Simulation summary

r2SCAN+rVV10 predicts that C13H13N5O (space group No. 2) has an average Bader volume of C of 8.7 Å³, an average Bader volume of H of 5.6 Å³, an average Bader volume of O of 13.6 Å³ and an average Bader volume of N of 15.2 Å³.

r2SCAN predicts that Ca3YPd4 (space group No. 123) has an average Bader volume of Ca of 13.7 Å³, an average Bader volume of Y of 15.1 Å³ and an average Bader volume of Pd of 29.2 Å³.

r2SCAN gives LaRu2SiAs (space group No. 107) an average Bader volume of La of 20.7 Å³, an average Bader volume of Ru of 18.6 Å³, an average Bader volume of Si of 14.2 Å³ and an average Bader volume of As of 18.9 Å³.

r2SCAN gives YCoRhSi2 (space group No. 119) an average Bader volume of Y of 14.4 Å³, an average Bader volume of Co of 13.7 Å³, an average Bader volume of Rh of 19.5 Å³ and an average Bader volume of Si of 14.7 Å³.

r2SCAN predicts that Pt5Cu2 (space group No. 15) has an average Bader volume of Pt of 16.0 Å³ and an average Bader volume of Cu of 10.2 Å³.

r2SCAN gives FeRuRhGa (space group No. 216) an average Bader volume of Fe of 10.0 Å³, an average Bader volume of Ru of 16.1 Å³, an average Bader volume of Rh of 16.1 Å³ and an average Bader volume of Ga of 11.0 Å³.

r2SCAN gives TiPt (space group No. 63) an average Bader volume of Ti of 9.6 Å³ and an average Bader volume of Pt of 22.6 Å³.

r2SCAN predicts that BaSr14Mg (space group No. 38) has an average Bader volume of Ba of 48.2 Å³, an average Bader volume of Sr of 53.3 Å³ and an average Bader volume of Mg of 78.4 Å³.

r2SCAN predicts that MgTiRhIr (space group No. 216) has an average Bader volume of Mg of 4.8 Å³, an average Bader volume of Ti of 9.0 Å³, an average Bader volume of Rh of 20.2 Å³ and an average Bader volume of Ir of 24.2 Å³.

r2SCAN predicts that Ag3Au4Al (space group No. 123) has an average Bader volume of Ag of 16.1 Å³, an average Bader volume of Au of 20.6 Å³ and an average Bader volume of Al of 5.9 Å³.

r2SCAN predicts that Na2Cr2O7 (sodium bichromate) (space group No. 2) has an average Bader volume of Na of 8.7 Å³, an average Bader volume of Cr of 7.3 Å³ and an average Bader volume of O of 17.7 Å³.

r2SCAN predicts that BaBiO(BO3) (space group Pnma) has an average Bader volume of Ba of 23.5 Å³, an average Bader volume of Bi of 21.7 Å³, an average Bader volume of B of 1.6 Å³ and an average Bader volume of O of 15.3 Å³.

r2SCAN predicts that ScGeO (space group P4/nmm) has an average Bader volume of Sc of 9.7 Å³, an average Bader volume of Ge of 23.8 Å³ and an average Bader volume of O of 13.4 Å³.

r2SCAN gives Mn4CrSe8 (space group No. 166) an average Bader volume of Mn of 10.8 Å³, an average Bader volume of Cr of 11.1 Å³ and an average Bader volume of Se of 28.1 Å³.

r2SCAN gives Heusler Pd2ZrAl an average Bader volume of Pd of 21.3 Å³, an average Bader volume of Zr of 12.9 Å³ and an average Bader volume of Al of 10.6 Å³.

r2SCAN predicts that La5Ru3Al2 (space group No. 199) has an average Bader volume of La of 24.4 Å³, an average Bader volume of Ru of 31.0 Å³ and an average Bader volume of Al of 15.7 Å³.